Pu2C3-type thorium sesquicarbide by DFT-PBEsol -> net magnetic moment μ 0.00 μB per atom
In<sub>3</sub>GaSeS<sub>3</sub> (Pm) by r2SCAN+rVV10 -> net magnetic moment μ 0.00 μB per atom
Sr<sub>3</sub>LaGa<sub>2</sub>Ir<sub>2</sub>As<sub>2</sub>O<sub>6</sub> (P4mm) by DFT-r2SCAN -> net magnetic moment μ 0.00 μB per atom
MnNb<sub>2</sub>O<sub>6</sub> (manganese niobate) (P4<sub>2</sub>/mnm) by r2SCAN+U -> net magnetic moment μ 0.00 μB per atom
Pb<sub>2</sub>TiVO<sub>6</sub> (I4mm) by DFT-r2SCAN -> net magnetic moment μ 0.00 μB per atom
Cu<sub>6</sub>SnO<sub>3</sub> (R-3) by DFT-r2SCAN -> net magnetic moment μ 0.00 μB per atom
ZrNiBi (F-43m) by DFT-r2SCAN -> net magnetic moment μ 0.00 μB per atom
BaSrSn (F-43m) by DFT-r2SCAN -> net magnetic moment μ 0.00 μB per atom